First-principles data

Task: estimate the optB86b-vdW result for the (100) surface of Pb3CdS4 in Imm2, no. 44 (thickness t = 10.1 Å) (remark: doubtful: it includes the strain energy of another functional's geometry).
Answer: surface energy σ 0.64 J/m²

Task: estimate the HISS result for the (100) surface of HfVGa in P4/nmm, no. 129 (thickness t = 3.7 Å) (remark: doubtful: it includes the strain energy of another functional's geometry).
Answer: surface energy σ 2.33 J/m²

Task: estimate the HSE06 result for the (010) surface of ScNiP in Pnma, no. 62 (thickness t = 7.4 Å) (remark: doubtful: it includes the strain energy of another functional's geometry).
Answer: surface energy σ 2.06 J/m²

Task: estimate the PET-MAD-S 1.6 (machine-learned potential) result for the (001) surface of Nb2W2Mo3 in C2/m, no. 12 (thickness t = 7.0 Å).
Answer: surface energy σ 3.49 J/m²

Task: estimate the PET-OMat-S (machine-learned potential) result for the (11-20) surface of Ba2SrZn2Ga2 in R-3m, no. 166 (thickness t = 4.5 Å).
Answer: surface energy σ 0.39 J/m²

Task: estimate the HSE06 result for the (11-20) surface of Mg4ZnSe5 in R3m, no. 160 (thickness t = 6.2 Å).
Answer: surface energy σ 0.48 J/m²

Task: estimate the HSE06 result for the (100) surface of CaRhSiN in P4/nmm, no. 129 (thickness t = 7.7 Å) (remark: doubtful: it includes the strain energy of another functional's geometry).
Answer: surface energy σ 1.41 J/m²

Task: estimate the PBEsol result for the (0001) surface of Lu2O3 in R-3c (9.8 Å film).
Answer: surface energy σ 1.68 J/m²

Task: estimate the rev-vdW-DF2 result for the (101) surface of PdAgSn4 in P4/mmm, no. 123 (thickness t = 11.4 Å) (remark: doubtful: it includes the strain energy of another functional's geometry).
Answer: surface energy σ 0.57 J/m²

Q: What does r2SCAN give for the (11-20) surface of NaCd4As3 in R-3m (8.9 Å film)?
A: The surface energy σ is 0.52 J/m².

Q: What does PBEsol give for the (001) surface of FeCo3Ge in Cmcm (5.9 Å film)?
A: The surface energy σ is 2.14 J/m².

Experimentally, SiO2 (amorphous) has a mean surface energy of 0.259 J/m² (296 K, surface in air, HF solution calorimetry).
Task: estimate the revTPSS result for the (100) surface of stishovite (SiO2) in P4_2/mnm, no. 136 (thickness t = 6.3 Å) (remark: doubtful: it includes the strain energy of another functional's geometry).
Answer: surface energy σ 1.28 J/m²

Q: What does r2SCAN give for the (100) surface of PtPd6Au2 in C2/m, no. 12 (thickness t = 4.2 Å)?
A: The surface energy σ is 1.64 J/m².

Task: estimate the MACE-MPA-0 (machine-learned potential) result for the (110) surface of Ca2Nb2O7 in C2/m (10.9 Å film).
Answer: surface energy σ 0.65 J/m²

Task: estimate the HSE06 result for the (010) surface of PbSnS2 in C2/m, no. 12 (thickness t = 8.2 Å) (remark: doubtful: it includes the strain energy of another functional's geometry).
Answer: surface energy σ 0.11 J/m²

Task: estimate the r2SCAN+SOC result for the (010) surface of Ti2NbB4 in Immm, no. 71 (thickness t = 8.1 Å) (remark: doubtful: it includes the strain energy of another functional's geometry).
Answer: surface energy σ 3.86 J/m²

Q: What does PBEsol give for the (110) surface of Cu2HgGeS2Te2 in Fmm2, no. 42 (thickness t = 11.6 Å)?
A: The surface energy σ is 0.39 J/m².

Task: estimate the PET-OMat-S (machine-learned potential) result for the (010) surface of InAl2P2As in Cm (10.0 Å film).
Answer: surface energy σ 0.72 J/m²

Task: estimate the HSE06 result for the (110) surface of NbIr5Ga4 in P4/mmm, no. 123 (thickness t = 4.2 Å) (remark: doubtful: it includes the strain energy of another functional's geometry).
Answer: surface energy σ 2.24 J/m²

Task: estimate the PBEsol+D3(BJ) result for the (010) surface of GaAlSSe2 in Cc, no. 9 (thickness t = 5.7 Å) (remark: doubtful: it includes the strain energy of another functional's geometry).
Answer: surface energy σ 0.61 J/m²

Q: What does WC give for the (11-20) surface of Zn2STe in R3m, no. 160 (thickness t = 6.1 Å)?
A: The surface energy σ is 0.38 J/m².

Task: estimate the r2SCAN result for the (010) surface of Co2Pt6Ni in Fmmm (22.5 Å film).
Answer: surface energy σ 1.69 J/m²

Task: estimate the r2SCAN result for the (100) surface of TlInSe in C2/m, no. 12 (thickness t = 16.2 Å).
Answer: surface energy σ 0.21 J/m²

Q: What does r2SCAN give for the (010) surface of CdHg2Zn2Se5 in Imm2, no. 44 (thickness t = 8.3 Å)?
A: The surface energy σ is 0.28 J/m².